Calculated properties

r²SCAN run on SnSi5C6 (space group Cm), Sb substituting for Si (site 1 of 5), 1 in 10 finished: lattice constant a = 16.63 Å, lattice constant b = 3.193 Å, lattice constant c = 5.564 Å, mean distance from the doped site to its 4 nearest neighbours = 2.082 Å, change in volume per atom = 3.672 %
PBEsol run on trigonal ordered W0.25Mo0.75N (space group P-3m1), vanadium replacing W, 1-in-4 replacement finished: substitution energy = -2.0 eV
WC run on Hf2SnS6, freestanding sheet finished: electron affinity = 5.5 eV
PBE run on monoclinic ordered Ta0.25Nb0.75Sb (space group Cm) finished: lattice constant a = 7.476 Å, lattice constant b = 7.474 Å, lattice constant c = 12.85 Å
PBE run on orthorhombic CoCuAl2(010) surface (space group Cmmm), d_slab = 14.0 Å finished: work function = 4.4 eV
PBE+D3 run on orthorhombic CdZn4SSe4(100) surface (space group Imm2), d_slab = 8.2 Å finished: calculated smallest direct gap = 2.047 eV
PBEsol0 run on tetragonal Sr2ScNbO6 (space group P4/mmm) finished: calculated band gap = 2.8 eV
PBE run on orthorhombic TaMo5(010) surface (space group Cmmm), d_slab = 13.5 Å finished: work function = 4.5 eV